monoclinic Ba3Ti3O8 [C2/m, No. 12] by r2SCAN => shear modulus 89 GPa, Young's modulus 222 GPa
Sr2FeO4 [I4/mmm], (110) surface by r2SCAN => surface energy 0.82 J/m2
Zr2V2C3 [C2/m] by r2SCAN => net moment 0.00 μB/atom
rhombohedral Mn3SiC [R-3m, No. 166] by r2SCAN => calculated band gap 0.00 eV
orthorhombic Y3Ni2Zn9(011) surface [Immm, No. 71], treated as non-magnetic by r2SCAN => surface energy 1.29 J/m2
monoclinic Sr3Ir2O7 [P2/c, No. 13] by r2SCAN => energy of formation -2.02 eV/atom
cubic Mn2VGa [Fm-3m, No. 225], double counting: fixed, bands: r2scan, kelvin: 300 by r2SCAN+DMFT at 300 K with a fixed double counting => magnetic ions' share of the states at the poorer edge of the gap by DMFT, taken as 0 if there is no gap or a wide band sets it 0.00 %
CuRuO4 [Cmmm] by r2SCAN => shear modulus 88 GPa, Young's modulus 231 GPa
ZrCoSi [Pnma] by r2SCAN (remark: the magnetic order is undecided) => largest atomic moment 0.84 μB, magnetisation 0.21 T, size of the spin polarisation at Fermi level 15 %, lead of parallel spins over the best other order 1 meV per magnetic atom
MgHgO2 [R-3m] by r2SCAN+U => bulk modulus 107 GPa
orthorhombic calcium metatantalate [Pbcn, No. 60] by HSE06 => Young's modulus in HSE06 150 GPa, shear modulus 58.4 GPa, bulk modulus in HSE06 118 GPa
cubic Ca3Sn [Pm-3m, No. 221] by r2SCAN => volume 31.2 Å³/atom